{"formula": "triclinic SrAgP3O9", "sg": "P-1", "xc": "r2SCAN", "CBM effective mass [mₑ]": 0.63}
{"formula": "orthorhombic SrYb2O4", "sg": "Pnma", "xc": "r2SCAN", "CBM effective mass [mₑ]": 28.00}
{"formula": "K5Pb3As3", "sg": "Pnma", "xc": "r²SCAN+rVV10", "CBM effective mass [mₑ]": 0.74}
{"formula": "triclinic CmPSe4", "sg": "P-1", "xc": "r²SCAN+rVV10", "CBM effective mass [mₑ]": 0.84}